reduced-density amorphous InGaZnO4 (ρ = 5.24 g cm⁻³), Ga atom (neighbours O at 1.79, 1.82 and 1.82 Å; nearest metal Ga at 3.27 Å; 1.83 Å from the defect) at an O vacancy (charge +1; the missing O was bonded to 2 Ga and 1 Zn; nearest metals Ga at 1.7 Å, Ga at 1.8 Å, Zn at 3.3 Å, Ga at 3.9 Å and In at 3.9 Å) by LAK on r2SCAN geometries (remark: not checked against measurements; a learned potential made the glass; the isotropic part lacks core polarization; this form is never the stable one in HSE06) → isotropic ⁶⁹Ga hyperfine coupling 291 MHz, principal ⁶⁹Ga hyperfine value (smallest in size) 262 MHz, principal ⁶⁹Ga hyperfine value (middle in size) 263 MHz, principal ⁶⁹Ga hyperfine value (largest in size) 347 MHz
amorphous In-Ga-Zn oxide (In:Ga:Zn = 1:3:2), Ga atom (neighbours O at 1.82, 1.83, 1.87 and 1.88 Å; nearest metal Ga at 2.91 Å; 4.63 Å from the defect) at an O vacancy (charge +1; the missing O was bonded to 3 Ga; nearest metals Ga at 1.9 Å, Ga at 1.9 Å, Ga at 2.1 Å, Ga at 3.5 Å and Ga at 3.6 Å) by r2SCAN meta-GGA (remark: not checked against measurements; a learned potential made the glass; this method's Ga and In couplings were 30 to 70% too small in two measured radicals; the isotropic part lacks core polarization; this form is never the stable one in HSE06) → isotropic ⁶⁹Ga hyperfine coupling 63.9 MHz, principal ⁶⁹Ga hyperfine value (smallest in size) 62.0 MHz, principal ⁶⁹Ga hyperfine value (middle in size) 62.1 MHz, principal ⁶⁹Ga hyperfine value (largest in size) 67.6 MHz
amorphous gallium zinc oxide with an atomic Ga:Zn ratio of 5:1, Ga atom (neighbours O at 1.83, 1.87, 1.90 and 1.91 Å; nearest metal Ga at 2.91 Å; 1.85 Å from the defect) at an O vacancy (charge +1; the missing O was bonded to 3 Ga; nearest metals Ga at 1.7 Å, Ga at 1.9 Å, Ga at 2.1 Å, Ga at 2.8 Å and Zn at 3.1 Å) by HSE06 on r2SCAN geometries (remark: not checked against measurements; a learned potential made the glass; this method's Ga and In couplings were 30 to 70% too small in two measured radicals; the isotropic part lacks core polarization; this form is never the stable one in HSE06) → isotropic ⁶⁹Ga hyperfine coupling 208 MHz, principal ⁶⁹Ga hyperfine value (smallest in size) 186 MHz, principal ⁶⁹Ga hyperfine value (middle in size) 189 MHz, principal ⁶⁹Ga hyperfine value (largest in size) 248 MHz
amorphous In-Ga-Zn oxide (In:Ga:Zn = 1:4:1), Ga atom (neighbours O at 1.80, 1.87, 1.88 and 2.01 Å; nearest metal Ga at 3.13 Å; 3.59 Å from the defect) at an O vacancy (charge +1; the missing O was bonded to 3 Ga; nearest metals Ga at 1.8 Å, Ga at 2.0 Å, Ga at 2.2 Å, Zn at 2.9 Å and Ga at 2.9 Å) by LAK on r2SCAN geometries (remark: not checked against measurements; a learned potential made the glass; it may ionize in a larger cell; the isotropic part lacks core polarization; this form is never the stable one in HSE06) → isotropic ⁶⁹Ga hyperfine coupling 102 MHz, principal ⁶⁹Ga hyperfine value (smallest in size) 100 MHz, principal ⁶⁹Ga hyperfine value (middle in size) 100 MHz, principal ⁶⁹Ga hyperfine value (largest in size) 106 MHz
amorphous In-Ga oxide (In:Ga = 1:5), Ga atom (neighbours O at 1.81, 1.84, 2.01 and 2.04 Å; nearest metal Ga at 2.82 Å; 3.49 Å from the defect) at an O vacancy (charge +1; the missing O was bonded to 3 Ga; nearest metals Ga at 1.5 Å, Ga at 1.9 Å, Ga at 2.1 Å, Ga at 3.2 Å and Ga at 3.5 Å) by HSE06 on r2SCAN geometries (remark: not checked against measurements; a learned potential made the glass; this method's Ga and In couplings were 30 to 70% too small in two measured radicals; the isotropic part lacks core polarization; this form is never the stable one in HSE06) → isotropic ⁶⁹Ga hyperfine coupling 89.0 MHz, principal ⁶⁹Ga hyperfine value (smallest in size) 84.0 MHz, principal ⁶⁹Ga hyperfine value (middle in size) 84.0 MHz, principal ⁶⁹Ga hyperfine value (largest in size) 99.0 MHz
amorphous Ga2O3, Ga atom (neighbours O at 1.81, 1.85, 1.85 and 1.87 Å; nearest metal Ga at 2.90 Å; 4.75 Å from the defect) at an O vacancy holding one H (charge 0; as H on metal; the missing O was bonded to 3 Ga; nearest metals Ga at 1.7 Å, Ga at 1.8 Å, Ga at 2.1 Å, Ga at 3.4 Å and Ga at 3.4 Å) by HSE06 on r2SCAN geometries (remark: not checked against measurements; a learned potential made the glass; this method's Ga and In couplings were 30 to 70% too small in two measured radicals; the isotropic part lacks core polarization; this form is never the stable one in HSE06) → isotropic ⁶⁹Ga hyperfine coupling 35.3 MHz, principal ⁶⁹Ga hyperfine value (smallest in size) 33.3 MHz, principal ⁶⁹Ga hyperfine value (middle in size) 33.4 MHz, principal ⁶⁹Ga hyperfine value (largest in size) 39.2 MHz
amorphous gallium zinc oxide with an atomic Ga:Zn ratio of 1:1, Ga atom (neighbours O at 1.83, 1.83, 1.85 and 1.87 Å; nearest metal Ga at 2.77 Å; 4.59 Å from the defect) at an O vacancy (charge +1; the missing O was bonded to 2 Ga and 1 Zn; nearest metals Ga at 1.8 Å, Zn at 2.0 Å, Ga at 2.7 Å, Ga at 3.5 Å and Ga at 3.6 Å) by r2SCAN meta-GGA (remark: not checked against measurements; a learned potential made the glass; this method's Ga and In couplings were 30 to 70% too small in two measured radicals; the isotropic part lacks core polarization; this form is never the stable one in HSE06) → isotropic ⁶⁹Ga hyperfine coupling 19.9 MHz, principal ⁶⁹Ga hyperfine value (smallest in size) 18.6 MHz, principal ⁶⁹Ga hyperfine value (middle in size) 19.1 MHz, principal ⁶⁹Ga hyperfine value (largest in size) 22.0 MHz
amorphous Ga-Zn oxide (Ga:Zn = 2:1), Ga atom (neighbours O at 1.86, 1.86, 1.95 and 1.98 Å; nearest metal Ga at 2.81 Å; 1.9 Å from the defect) at an O vacancy (charge +1; the missing O was bonded to 3 Ga; nearest metals Ga at 1.8 Å, Ga at 1.9 Å, Ga at 2.7 Å, Ga at 3.4 Å and Zn at 3.4 Å) by r2SCAN meta-GGA (remark: not checked against measurements; a learned potential made the glass; this method's Ga and In couplings were 30 to 70% too small in two measured radicals; the isotropic part lacks core polarization; this form is never the stable one in HSE06) → isotropic ⁶⁹Ga hyperfine coupling 1118 MHz, principal ⁶⁹Ga hyperfine value (smallest in size) 1081 MHz, principal ⁶⁹Ga hyperfine value (middle in size) 1084 MHz, principal ⁶⁹Ga hyperfine value (largest in size) 1189 MHz